Computed values

compound  symmetry  case  theory  remark  result
MgPb3S4  R-3m, rhombohedral  -  PET-MAD-S 1.6 (machine-learned potential)  without LO-TO splitting  highest Γ-point phonon frequency 302 1/cm
I6Li2Pd  P-31m, trigonal  2D form, layer count 2  r2SCAN+D3(BJ)  -  energy of cleavage 0.2 J m⁻²